First-principles data

With N12, we obtain for the Ga_As^{0} defect (site 1 of 4) in Ga3In4P3As4 in Cm (relative to the pure elements, supercell of 42 atoms) (remark: doubtful: it includes the strain energy of another functional's geometry) a defect formation enthalpy ΔH_f of 2.06 eV.
With DFT-HSE06, we obtain for the Cu_i^{0} defect in In2ZnGeO6 in R3 (relative to the pure elements, supercell of 40 atoms) (remark: doubtful: it includes the strain energy of another functional's geometry) a defect formation enthalpy ΔH_f of 4.15 eV.
With DFT-HSE06, we obtain for a neutral Nb vacancy in Mg4ZrNb3N8 in R-3m (32-atom cell, from the pure elements) (remark: doubtful: it includes the strain energy of another functional's geometry) a defect formation enthalpy ΔH_f of 4.40 eV.
With DFT-r2SCAN, we obtain for the N_i^{0} defect in Al2Ta4CN in P-3m1 (relative to the pure elements, supercell of 32 atoms) a defect formation enthalpy ΔH_f of -1.39 eV.